Within rev-vdW-DF2, trigonal W$_3$MoSe$_7$Te (No. 156) is found to have a formation energy per atom of -0.50 eV atom⁻¹.

tetragonal yttrium palladium indium silicide (Y$_2$PdInSi$_4$) (No. 123) was studied in GGA-PBE, where its formation energy per atom equals -0.36 eV atom⁻¹.

Within LAK, monoclinic cobalt platinum silicide (CoPt$_7$Si$_8$) (No. 6) (remark: doubtful: it includes the strain energy of another functional's geometry) is found to have a formation energy per atom of -0.55 eV atom⁻¹.

orthorhombic tantalum sulfide (Ta$_2$S$_5$) (No. 65) was studied in r²SCAN, where its formation energy per atom equals -0.76 eV atom⁻¹.